DFT results

* Rh (rhodium) [No. 225], tantalum atoms randomly occupying rhodium lattice sites, mean over directions with stationary atoms, 12.0 defects for every 100 sites of the host lattice: r2SCAN + Kubo-Greenwood on PBEsol geometries ρ_res 35.3 μΩ-cm, residual resistivity per unit defect concentration 2.9 μΩ cm per % of sites
* β-Si3N4(0001) with 6.0 NH2 and 6.0 NH per nm², gain peak (mostly the N-H stretch of hydrogen-bonded NH2 bonded to Hf and Si; the lower in wavenumber of 2 such) in the infrared difference spectrum (after less before, reacting groups only, field normal to the surface, 20 cm-1 line width) of the step N-HfCl3* + NH3 → N-HfCl2(NH2)* + HCl (earlier: HfCl4 binds at N-H and loses Cl as HCl), 1.5 nm² cell: r2SCAN+rVV10 (remark: such values missed their lab check in r2SCAN+rVV10; the product may have lower forms) harmonic vibrational frequency 3194 cm-1